Simulation summary

## coesite (O$_2$Si)
r2SCAN meta-GGA results
rigidity modulus: 62 GPa
E: 156 GPa
measured: shear modulus 61.6 GPa (coesite, 298 K, isotropic aggregate), Young's modulus 157.06 GPa (coesite, 298 K, isotropic aggregate average from single-crystal elastic constants)

## Mn5Al2B2 (Cmce)
r2SCAN meta-GGA results
rigidity modulus: 91 GPa
E: 219 GPa

## BPS4 (I222)
r2SCAN+rVV10 results
rigidity modulus: 10 GPa
E: 25 GPa

## tetragonal MnPt$_6$Sc (P4/mmm)
r2SCAN meta-GGA results
rigidity modulus: 93 GPa
E: 246 GPa

## monoclinic K$_2$Mn$_2$O$_9$Si$_3$ (Pc)
r2SCAN meta-GGA results
rigidity modulus: 31 GPa
E: 79 GPa

## cubic F$_3$Y (Pm$\bar{3}$m)
r2SCAN+rVV10 results
rigidity modulus: 30 GPa
E: 80 GPa

## Zr3ZnO (Cmcm)
r2SCAN meta-GGA results
rigidity modulus: 81.3 GPa
E: 205 GPa

## Ti3CN2 (P-3m1)
r2SCAN meta-GGA results
rigidity modulus: 206 GPa
E: 499 GPa

## Pb7SnTe8 (Fm-3m)
r2SCAN+rVV10 results
rigidity modulus: 28 GPa
E: 70 GPa

## orthorhombic Lu$_2$PbS$_4$ (Pnma)
r2SCAN meta-GGA results
rigidity modulus: 34 GPa
E: 86.9 GPa

## orthorhombic ReSiTa (Ima2)
r2SCAN meta-GGA results
rigidity modulus: 124 GPa
E: 324 GPa

## orthorhombic BaNiZn$_2$ (Cmcm)
r2SCAN meta-GGA results
rigidity modulus: 25 GPa
E: 63 GPa

## tetragonal BGe$_2$V$_5$ (I4/mcm)
r2SCAN meta-GGA results
rigidity modulus: 124 GPa
E: 309 GPa

## NaLi2Sb (Fm-3m)
r2SCAN+rVV10 results
rigidity modulus: 27 GPa
E: 63 GPa

## tetragonal O$_2$P$_2$Sr$_5$ (P4/mmm)
r2SCAN+rVV10 results
rigidity modulus: 28 GPa
E: 72 GPa

## tetragonal BeCu$_2$GeS$_4$ (I$\bar{4}$2m)
r2SCAN meta-GGA results
rigidity modulus: 44 GPa
E: 113 GPa

## MgO
r2SCAN+rVV10 results
rigidity modulus: 138 GPa
E: 326 GPa
measured: shear modulus 130 GPa, Young's modulus 300 GPa (rock-salt)

## NbRuSb half-Heusler
r2SCAN meta-GGA results
rigidity modulus: 73 GPa
E: 194 GPa

## rhombohedral CoNiSi$_4$ (R$\bar{3}$m)
r2SCAN meta-GGA results
rigidity modulus: 89 GPa
E: 230 GPa

## cubic perovskite H$_3$MgNa
r2SCAN meta-GGA results
rigidity modulus: 32 GPa
E: 75 GPa

## Cr6O11 (P-1)
r2SCAN+U results
rigidity modulus: 115 GPa
E: 295 GPa

## orthorhombic B$_6$Ta$_5$ (Cmmm)
r2SCAN meta-GGA results
rigidity modulus: 228 GPa
E: 548 GPa

## monoclinic Cu$_2$Ga$_2$SeTe$_3$ (C2)
r2SCAN meta-GGA results
rigidity modulus: 29 GPa
E: 75 GPa

## MgCrV(PO4)2F2 (P-1)
r2SCAN+U results
rigidity modulus: 61 GPa
E: 154 GPa